{"formula": "SiI₂", "sg": "R3̄m, #166", "xc": "r2SCAN+D4", "me* [m_0]": 0.36}
{"formula": "Ba₂SnS₃F₂", "sg": "Pnma, #62", "lab value": "Ba2SnS3F2 (orthorhombic): band gap 3.21 eV (powder)", "xc": "HSE06 hybrid DFT", "calculated band gap [eV]": 3.5}